DFT results

At the r²SCAN level, Li4Hg (space group I4/m, #87) shows a C_abs/V of a small sphere in water (400–700 nm) of 44 μm²/μm³ and a C_abs/V of a small sphere in water (700–1350 nm) of 2.7 μm²/μm³.